Calculated properties

With HSE06, we obtain for Ni3Co in I4/mmm a calculated bandgap of 0.00 eV.
Calculations on CuPtF4 in C2/m (on the lattice of PtAgF4) with HSE06 (remark: doubtful) yield a calculated bandgap of 0.80 eV.
Calculations on Co5Nb in Cmmm (spins ferromagnetic) with PBEsol yield a calculated bandgap of 0.00 eV.
Calculations on Pb4HgS3Se2 in I4/mmm with LAK yield a calculated bandgap of 1.00 eV.
Calculations on Cd2AuAg7Sb in Cm with HSE06 yield a calculated bandgap of 0.00 eV.
With PBEsol, we obtain for TlKIn2O2 in Cm a calculated bandgap of 0.00 eV.
Calculations on Ge2Bi2Te5 in P1 (P1 order with 56% unlike pairs) with r2SCAN yield a calculated bandgap of 0.42 eV.
With evGW@r²SCAN, we obtain for SiH8 in I-4m2 (at 1 GPa) a calculated bandgap of 11.93 eV.
Calculations on NdSH in P4/nmm with HSE06 yield a calculated bandgap of 0.25 eV.
Calculations on ZrTiAs2Se2 in C2/c with vdW-DF-cx yield a calculated bandgap of 0.00 eV.
With HSE06, we obtain for Rh2Cr in I4/mmm a calculated bandgap of 0.00 eV.
Calculations on MgZnO2 in I-42d (+1.5% biaxial strain in the (001) plane, other dimensions held) with DD-RSH-CAM yield a calculated bandgap of 5.16 eV. Measurements on Mg0.5Zn0.5O (alloy) find a band gap of 4.5 eV (film).
With r²SCAN+rVV10, we obtain for lithium orthoantimonate in P-43n a calculated bandgap of 3.03 eV.
With HISS, we obtain for InCoMn in I4mm a calculated bandgap of 0.00 eV.
With r2SCAN, we obtain for MnFe5Co2 in Pmmm (on the lattice of MnFe5Pd2) a calculated bandgap of 0.00 eV.
With LDA, we obtain for Sr2SeI2 in R-3m a calculated bandgap of 2.82 eV.
Calculations on BiHgBaCs in F-43m (on the lattice of RbBaHgBi) with HSE06 yield a calculated bandgap of 0.94 eV.
With PBE0, we obtain for SrCrO2 in P4/mmm a calculated bandgap of 2.88 eV.
Calculations on indium metal in R-3m with HISS+SOC yield a calculated bandgap of 0.00 eV. In experiments on In (phase not stated), the band gap is 0 eV (a metal, no gap).
Calculations on Sn2NbSe2Te4 in P3m1 with r2SCAN yield a calculated bandgap of 0.00 eV.
Calculations on CuSiP2 in Ima2 with SG4 yield a calculated bandgap of 0.00 eV.
Calculations on BiLuBa2O6 in R-3 with sX-LDA yield a calculated bandgap of 3.43 eV.
Calculations on hydrogen bromide in Fm-3m (at 1.5 GPa) with r²SCAN-L yield a calculated bandgap of 0.00 eV.
With HISS+SOC, we obtain for Y3RhPd2Ga3 in P-62m a calculated bandgap of 0.00 eV.